BaSrGa4Te8 (C2, No. 5), ε = +1.5% along [001], all other strain components zero / DFT (PBEsol) / total energy per atom referenced to zero strain 1.023 meV per atom
In2NAs (Pmn21, No. 31), (001) in-plane biaxial strain of +2.4% / MACE-MPA-0 (machine-learned potential) / total energy per atom referenced to zero strain 9.619 meV per atom / ⟨σ∥⟩ (tension positive) 2.886 GPa
GeSiO4 (I41md), +1% biaxial strain in the (001) plane, other dimensions held / DFT (PBEsol) (remark: doubtful) / total energy per atom referenced to zero strain 2.351 meV per atom
In3P2Sb (P3m1, No. 156), (0001) in-plane biaxial strain of -1% / PET-OMAD-S (machine-learned potential) / total energy per atom referenced to zero strain 1.900 meV per atom / ⟨σ∥⟩ (tension positive) -1.090 GPa
ScCu2InO4 (P-3m1, No. 164), (0001) in-plane biaxial strain of -1% / PET-OMAD-S+D3(BJ) (machine-learned potential) / total energy per atom referenced to zero strain 1.715 meV per atom / ⟨σ∥⟩ (tension positive) -2.178 GPa
IrPtGeSi (Pm, No. 6), ε_biax = +3% in the (001) plane, all other strains zero / PET-OMAD-S (machine-learned potential) / total energy per atom referenced to zero strain 33.80 meV per atom / ⟨σ∥⟩ (tension positive) 11.09 GPa
CoNiSi4 (P4/mmm, No. 123), ε_biax = +2% in the (001) plane, all other strains zero / GFN1-xTB (tight binding) / total energy per atom referenced to zero strain 9.389 meV per atom / ⟨σ∥⟩ (tension positive) 4.736 GPa
beta-tungsten diphosphide, uniaxial strain ε = -1% along [010] / PET-MAD-S 1.6 (machine-learned potential) / total energy per atom referenced to zero strain 1.626 meV per atom / applied uniaxial stress (σ > 0 for tension) -3.484 GPa
LaPb2TaO6 (C2/m, No. 12), (001) in-plane biaxial strain of -2.4% / MACE-MPA-0 (machine-learned potential) / total energy per atom referenced to zero strain 8.618 meV per atom / ⟨σ∥⟩ (tension positive) -3.756 GPa
Cd3HgTe4 (Cm, No. 8), (010) in-plane biaxial strain of -0.5% / Stillinger-Weber (force field) / total energy per atom referenced to zero strain 0.407 meV per atom / ⟨σ∥⟩ (tension positive) -0.378 GPa
3R-MoS2 (R3m), +1.2% uniaxial strain along [11-20] / PET-OMat-S+D3(BJ) (machine-learned potential) / total energy per atom referenced to zero strain 1.350 meV per atom / applied uniaxial stress (σ > 0 for tension) 2.139 GPa
alpha-Ga4GeO8, ε_biax = +2% in the (010) plane, all other strains zero / MACE-MPA-0 (machine-learned potential) / total energy per atom referenced to zero strain 8.588 meV per atom / ⟨σ∥⟩ (tension positive) 5.849 GPa
Ti3SeS2 (Cm, No. 8), uniaxial strain ε = +1.6% along [100] / DFT (PBEsol) / total energy per atom referenced to zero strain 3.473 meV per atom / applied uniaxial stress (σ > 0 for tension) 4.589 GPa
wurtzite zinc monosulfide (P63mc, No. 186), (0001) in-plane biaxial strain of -1% / Stillinger-Weber (force field) / total energy per atom referenced to zero strain 1.460 meV per atom / ⟨σ∥⟩ (tension positive) -1.243 GPa
NaSrTa2O6 (Cmmm, No. 65), ε_biax = +2% in the (001) plane, all other strains zero / PET-OMAD-S (machine-learned potential) (remark: doubtful) / total energy per atom referenced to zero strain 11.50 meV per atom / ⟨σ∥⟩ (tension positive) 7.697 GPa
Co5Cu3 (Fmm2, No. 42), (010) in-plane biaxial strain of -1.5% / SevenNet-0 (machine-learned potential) / total energy per atom referenced to zero strain 4.537 meV per atom / ⟨σ∥⟩ (tension positive) -4.449 GPa